According to r2SCAN, the (0001) surface of UPdSn in P63/mmc (ending in U over PdSn) has an electron work function of 2.68 eV.
At the r2SCAN level, the (010) face of BaSiN2 in Cmce (top layer Ba, then 2 N) (remark: The ionisation energy lies outside the usual range, so it may be wrong) shows an isotropic surface stress f (tensile positive) of 1.0 N/m.